formula, space group, case, functional, conduction band minimum below the vacuum level [eV], experiment
GeSi2Sn(11-20) slab, P3m1, "4.1 Å film, hydrogen-capped", DFT (r2SCAN), 2.53, -
S3Sb2, R-3m, "freestanding sheet, 2 layers", PBE+D3(BJ), 5.11, -
GeSnO4, Cmmm, "(100) surface, 9.8 Å film", HSE06@PBE, 7.17, -
α-quartz O2Si(0001) slab, -, 7.3 Å film, DFT (r2SCAN), 4.63, O2Si (phase not stated): electron affinity = 0.9 eV
hexagonal GaS, -, "freestanding sheet, 3 layers", PBE+D3(BJ), 3.97, -
Sb2Te3, R-3m, "freestanding sheet, 2 layers", hybrid DFT (HSE06), 4.23, -
GeO4Zr(100) slab, I-4m2, 7.6 Å film, DFT (PBE), 3.78, -
GeSi(100) slab, Pnma, "16.3 Å film, hydrogen-capped", DFT (PBE), 3.89, -